DFT results

ordered Ba0.5Sr0.5Hf0.5Ti0.5O3 [Pmm2] by B3LYP (remark: doubtful: it includes the strain energy of another functional's geometry) → excess enthalpy over a mechanical mixture of P4mm BaSrTi2O6 and P4mm BaSrHf2O6 1.247 meV/atom